Calculated properties

Formula  System  Theory  Remark  Defect level (+2/0) above E_V of 4H-SiC [eV]
Si vacancy with added H near the interface of nitrided SiO2 on 4H-SiC(11-20)  2.2 Å deep in the 4H-SiC, measured from interface 1  r²SCAN  one site in one model; the passivant doesn't stay bonded at the defect; the defect moves or rebonds away from this site; includes a wider rearrangement of the stack; its depth differs with its charge; a broken-symmetry spin state; the same calculation in HSE06 missed its lab check  0.40